Calculated properties

Calculations on tetragonal Cs2RhCl4F2 (#139) with r2SCAN+rVV10 yield a D_calc of 3.80 g/cm³, an energy above the convex hull of competing phases of 33 meV atom⁻¹ and a cohesive energy Ec of 3.45 eV/atom.
Calculations on KNaLaNbO5 (P4/nmm) with r²SCAN yield a D_calc of 4.47 g/cm³, an energy above the convex hull of competing phases of -23 meV atom⁻¹ and a cohesive energy Ec of 5.87 eV/atom.
Calculations on monoclinic FeSnSe2 (#11) with PBE yield a D_calc of 4.96 g/cm³, an energy above the convex hull of competing phases of 46 meV atom⁻¹, a cohesive energy Ec of 3.66 eV/atom and a density of states at the Fermi energy of 0.26 per eV per atom.
With r²SCAN, we obtain for NaLi2Au4 (I4/mmm) a D_calc of 10.91 g/cm³, an energy above the convex hull of competing phases of 91 meV atom⁻¹, a cohesive energy Ec of 2.94 eV/atom and a density of states at the Fermi energy of 0.24 per eV per atom.